Calculated properties

Al6As3SbP2 (Cm) by DFT (PBEsol) -> shortest interatomic contact 2.377 Å